DFT results

At the HISS level, an O vacancy with an extra NH near the interface between amorphous InGaZnO<sub>4</sub> and its amorphous SiO<sub>2</sub> overlayer (structural model 2) (6.6 Å into the amorphous InGaZnO4 from interface 1) (remark: one site in one model; the passivant doesn't stay bonded at the defect; its depth differs with its charge; not checked against measurements) shows an E<sub>bind</sub> (>0 = bound) relative to free NH•, charge +1 before and after of 4.77 eV.